Calculated properties

We ran CCSD(T)//ωB97X-D3(BJ) on the gas-phase dissociative electron attachment e⁻ + InH2(tBu) → InH(tBu) + H⁻ (remark: not checked against measurements) and found that its 0 K thermochemical limit for the reaction is 2.23 eV.

We ran optB88-vdW//rev-vdW-DF2 on rhombohedral Cl12 Sc7 (space group #148) (remark: has imaginary modes; open d shells are described poorly without a U; only collinear orders in a small cell were searched) and found that its total magnetic moment per formula unit is 4.81 Bohr magnetons and its maximum magnetic moment on an individual atom is 0.71 Bohr magnetons.